DFT results

| Crystal | Space group | Method | Result |
|---|---|---|---|
| NaAlTe2 | P-1 | r²SCAN | E_form -0.83 eV per atom |
| BiAlSe₂ | C2/c | r²SCAN+rVV10 | net magnetic moment μ 0.00 Bohr magnetons per atom |